Task: estimate the the Boltzmann equation for a metal (on r²SCAN's electron-phonon coupling, with PBEsol's spin-orbit correction) result for C4MoTa4 (P3m1) (spin-orbit: if heavy).
Answer: phonon-limited resistivity at 300 K 39.63 μΩ cm, phonon-limited resistivity at 300 K along the best direction in r2SCAN, with any correction for spin-orbit coupling 36.14 μΩ cm, ratio of the highest to the lowest resistivity by direction in r2SCAN, with any correction for spin-orbit coupling 1.15, mean free path of electrons at 300 K in r2SCAN, with any correction for spin-orbit coupling 2.8 nm, Drude lifetime of the electrons at 300 K in r2SCAN, with any correction for spin-orbit coupling 4.6 fs and resistivity at 300 K of a square wire 8 nm wide in r2SCAN, with any correction for spin-orbit coupling 47.9 μΩ cm

Q: What does phonons alone in r²SCAN, at 300 K give for P2S4Sc5 (C2/m) (spin-orbit: if heavy)?
A: The phonon-limited resistivity at 300 K is 26.39 μΩ cm and the mean free path of electrons at 300 K in r2SCAN, with any correction for spin-orbit coupling is 12.5 nm.

Q: What does phonons alone in r²SCAN, at 300 K give for Ti2GeSi3 (Amm2) (spin-orbit: if heavy)?
A: The phonon-limited resistivity at 300 K is 18.78 μΩ cm and the mean free path of electrons at 300 K in r2SCAN, with any correction for spin-orbit coupling is 13.6 nm.

Task: estimate the phonons alone in r²SCAN, at 300 K result for N4ScZr4 (C2/m) (spin-orbit: if heavy).
Answer: phonon-limited resistivity at 300 K 39.90 μΩ cm and mean free path of electrons at 300 K in r2SCAN, with any correction for spin-orbit coupling 4.3 nm

Task: estimate the phonons alone in r²SCAN, at 300 K result for Mg4NiIn (P4/mmm) (spin-orbit: if heavy).
Answer: phonon-limited resistivity at 300 K 7.21 μΩ cm and mean free path of electrons at 300 K in r2SCAN, with any correction for spin-orbit coupling 16.2 nm

Task: estimate the the Boltzmann equation for a metal (on r²SCAN's electron-phonon coupling, with PBEsol's spin-orbit correction) result for C3Ta2Ti2 (R-3m) (spin-orbit: if heavy).
Answer: phonon-limited resistivity at 300 K 18.74 μΩ cm, phonon-limited resistivity at 300 K along the best direction in r2SCAN, with any correction for spin-orbit coupling 18.05 μΩ cm, ratio of the highest to the lowest resistivity by direction in r2SCAN, with any correction for spin-orbit coupling 1.12, mean free path of electrons at 300 K in r2SCAN, with any correction for spin-orbit coupling 12.7 nm, Drude lifetime of the electrons at 300 K in r2SCAN, with any correction for spin-orbit coupling 20.7 fs and resistivity at 300 K of a square wire 8 nm wide in r2SCAN, with any correction for spin-orbit coupling 44.0 μΩ cm

Task: estimate the phonons alone in r²SCAN, at 300 K result for TiNbB4 (Immm) (spin-orbit: if heavy).
Answer: phonon-limited resistivity at 300 K 5.96 μΩ cm and mean free path of electrons at 300 K in r2SCAN, with any correction for spin-orbit coupling 16.2 nm

Task: estimate the the Boltzmann equation for a metal (on r²SCAN's electron-phonon coupling, with PBEsol's spin-orbit correction) result for Cu2Hf (I4/mmm) (spin-orbit: if heavy).
Answer: phonon-limited resistivity at 300 K 37.87 μΩ cm, phonon-limited resistivity at 300 K along the best direction in r2SCAN, with any correction for spin-orbit coupling 33.10 μΩ cm, ratio of the highest to the lowest resistivity by direction in r2SCAN, with any correction for spin-orbit coupling 1.61, mean free path of electrons at 300 K in r2SCAN, with any correction for spin-orbit coupling 7.5 nm, Drude lifetime of the electrons at 300 K in r2SCAN, with any correction for spin-orbit coupling 14.4 fs and resistivity at 300 K of a square wire 8 nm wide in r2SCAN, with any correction for spin-orbit coupling 52.8 μΩ cm

Task: estimate the the Boltzmann equation for a metal (on r²SCAN's electron-phonon coupling, with PBEsol's spin-orbit correction) result for BiTc2Ti (Fm-3m) (spin-orbit: if heavy).
Answer: phonon-limited resistivity at 300 K 16.13 μΩ cm, phonon-limited resistivity at 300 K along the best direction in r2SCAN, with any correction for spin-orbit coupling 16.13 μΩ cm, ratio of the highest to the lowest resistivity by direction in r2SCAN, with any correction for spin-orbit coupling 1.00, mean free path of electrons at 300 K in r2SCAN, with any correction for spin-orbit coupling 8.5 nm, Drude lifetime of the electrons at 300 K in r2SCAN, with any correction for spin-orbit coupling 19.0 fs and resistivity at 300 K of a square wire 8 nm wide in r2SCAN, with any correction for spin-orbit coupling 29.2 μΩ cm

Task: estimate the phonons alone in PBEsol, with the spins held in order, at 300 K result for Co4GaMn3 (I4/mmm).
Answer: phonon-limited resistivity at 300 K 40.01 μΩ cm

Q: What does the Boltzmann equation for a metal (on r²SCAN's electron-phonon coupling, with PBEsol's spin-orbit correction) give for C3Nb2Ta2 (R-3m) (spin-orbit: if heavy)?
A: The phonon-limited resistivity at 300 K is 28.04 μΩ cm, the phonon-limited resistivity at 300 K along the best direction in r2SCAN, with any correction for spin-orbit coupling is 22.97 μΩ cm, the ratio of the highest to the lowest resistivity by direction in r2SCAN, with any correction for spin-orbit coupling is 2.19, the mean free path of electrons at 300 K in r2SCAN, with any correction for spin-orbit coupling is 7.7 nm, the Drude lifetime of the electrons at 300 K in r2SCAN, with any correction for spin-orbit coupling is 13.5 fs and the resistivity at 300 K of a square wire 8 nm wide in r2SCAN, with any correction for spin-orbit coupling is 41.8 μΩ cm.

Task: estimate the phonons alone in r²SCAN, at 300 K result for AlYZn11 (Imm2) (spin-orbit: if heavy).
Answer: phonon-limited resistivity at 300 K 11.48 μΩ cm and mean free path of electrons at 300 K in r2SCAN, with any correction for spin-orbit coupling 13.7 nm

Task: estimate the the Boltzmann equation for a metal (on r²SCAN's electron-phonon coupling, with PBEsol's spin-orbit correction) result for SbSc5Se5 (Cm) (spin-orbit: if heavy).
Answer: phonon-limited resistivity at 300 K 33.74 μΩ cm, phonon-limited resistivity at 300 K along the best direction in r2SCAN, with any correction for spin-orbit coupling 31.27 μΩ cm, ratio of the highest to the lowest resistivity by direction in r2SCAN, with any correction for spin-orbit coupling 1.14, mean free path of electrons at 300 K in r2SCAN, with any correction for spin-orbit coupling 6.4 nm, Drude lifetime of the electrons at 300 K in r2SCAN, with any correction for spin-orbit coupling 11.9 fs and resistivity at 300 K of a square wire 8 nm wide in r2SCAN, with any correction for spin-orbit coupling 59.3 μΩ cm

Task: estimate the phonons alone in r²SCAN, at 300 K result for NOTi3 (Imm2) (spin-orbit: if heavy).
Answer: phonon-limited resistivity at 300 K 53.45 μΩ cm and mean free path of electrons at 300 K in r2SCAN, with any correction for spin-orbit coupling 2.6 nm

Q: What does phonons alone in PBEsol, with the spins held in order, at 300 K give for CoMgNi (Imma)?
A: The phonon-limited resistivity at 300 K is 12.70 μΩ cm and the phonon-limited mean free path of electrons at 300 K is 11.1 nm.

Q: What does phonons alone in r²SCAN, at 300 K give for GeNi2Sc (Fm-3m) (spin-orbit: if heavy)?
A: The phonon-limited resistivity at 300 K is 97.61 μΩ cm and the mean free path of electrons at 300 K in r2SCAN, with any correction for spin-orbit coupling is 1.5 nm.

Q: What does phonons alone in r²SCAN, at 300 K give for Zr4NbC5 (C2/m) (spin-orbit: if heavy)?
A: The phonon-limited resistivity at 300 K is 22.40 μΩ cm and the mean free path of electrons at 300 K in r2SCAN, with any correction for spin-orbit coupling is 8.6 nm.

Task: estimate the the Boltzmann equation for a metal (on r²SCAN's electron-phonon coupling, with PBEsol's spin-orbit correction) result for Al4Ru2Th3 (P-62m) (spin-orbit: if heavy).
Answer: phonon-limited resistivity at 300 K 68.62 μΩ cm, phonon-limited resistivity at 300 K along the best direction in r2SCAN, with any correction for spin-orbit coupling 42.92 μΩ cm, ratio of the highest to the lowest resistivity by direction in r2SCAN, with any correction for spin-orbit coupling 2.28, mean free path of electrons at 300 K in r2SCAN, with any correction for spin-orbit coupling 3.5 nm, Drude lifetime of the electrons at 300 K in r2SCAN, with any correction for spin-orbit coupling 7.8 fs and resistivity at 300 K of a square wire 8 nm wide in r2SCAN, with any correction for spin-orbit coupling 55.4 μΩ cm

Q: What does the Boltzmann equation for a metal (on r²SCAN's electron-phonon coupling, with PBEsol's spin-orbit correction) give for ZrTa2N (I4/mmm) (spin-orbit: if heavy)?
A: The phonon-limited resistivity at 300 K is 23.93 μΩ cm, the phonon-limited resistivity at 300 K along the best direction in r2SCAN, with any correction for spin-orbit coupling is 21.06 μΩ cm, the ratio of the highest to the lowest resistivity by direction in r2SCAN, with any correction for spin-orbit coupling is 1.56, the mean free path of electrons at 300 K is 6.8 nm, the Drude lifetime of the electrons at 300 K in r2SCAN, with any correction for spin-orbit coupling is 12.0 fs and the resistivity at 300 K of a square wire 8 nm wide in r2SCAN, with any correction for spin-orbit coupling is 39.3 μΩ cm.

Task: estimate the the Boltzmann equation for a metal (on r²SCAN's electron-phonon coupling, with PBEsol's spin-orbit correction) result for Au3Ba2Si (Imm2) (spin-orbit: if heavy).
Answer: phonon-limited resistivity at 300 K 67.87 μΩ cm, phonon-limited resistivity at 300 K along the best direction in r2SCAN, with any correction for spin-orbit coupling 36.81 μΩ cm, ratio of the highest to the lowest resistivity by direction in r2SCAN, with any correction for spin-orbit coupling 12.39, mean free path of electrons at 300 K in r2SCAN, with any correction for spin-orbit coupling 5.2 nm, Drude lifetime of the electrons at 300 K in r2SCAN, with any correction for spin-orbit coupling 9.9 fs and resistivity at 300 K of a square wire 8 nm wide in r2SCAN, with any correction for spin-orbit coupling 49.5 μΩ cm

Q: What does phonons alone in r²SCAN, at 300 K give for AlCa2Ru2 (Immm) (spin-orbit: if heavy)?
A: The phonon-limited resistivity at 300 K is 16.63 μΩ cm and the mean free path of electrons at 300 K is 9.7 nm.

Q: What does the Boltzmann equation for a metal (on r²SCAN's electron-phonon coupling, with PBEsol's spin-orbit correction) give for Ac3NaSe4 (Cmmm) (spin-orbit: if heavy)?
A: The phonon-limited resistivity at 300 K is 58.46 μΩ cm, the phonon-limited resistivity at 300 K along the best direction in r2SCAN, with any correction for spin-orbit coupling is 52.01 μΩ cm, the ratio of the highest to the lowest resistivity by direction in r2SCAN, with any correction for spin-orbit coupling is 1.36, the mean free path of electrons at 300 K in r2SCAN, with any correction for spin-orbit coupling is 5.2 nm, the Drude lifetime of the electrons at 300 K in r2SCAN, with any correction for spin-orbit coupling is 7.5 fs and the resistivity at 300 K of a square wire 8 nm wide in r2SCAN, with any correction for spin-orbit coupling is 80.9 μΩ cm.

Task: estimate the phonons alone in r²SCAN, at 300 K result for S2Sc3Se (P6_3/mmc) (spin-orbit: if heavy).
Answer: phonon-limited resistivity at 300 K 56.31 μΩ cm and mean free path of electrons at 300 K in r2SCAN, with any correction for spin-orbit coupling 2.7 nm

Q: What does the Boltzmann equation for a metal (on r²SCAN's electron-phonon coupling, with PBEsol's spin-orbit correction) give for ordered Hf0.125Zr0.875 (P-6m2) (spin-orbit: if heavy)?
A: The phonon-limited resistivity at 300 K is 43.94 μΩ cm, the phonon-limited resistivity at 300 K along the best direction in r2SCAN, with any correction for spin-orbit coupling is 42.24 μΩ cm, the ratio of the highest to the lowest resistivity by direction in r2SCAN, with any correction for spin-orbit coupling is 1.06, the mean free path of electrons at 300 K in r2SCAN, with any correction for spin-orbit coupling is 4.1 nm, the Drude lifetime of the electrons at 300 K in r2SCAN, with any correction for spin-orbit coupling is 7.7 fs and the resistivity at 300 K of a square wire 8 nm wide in r2SCAN, with any correction for spin-orbit coupling is 59.9 μΩ cm.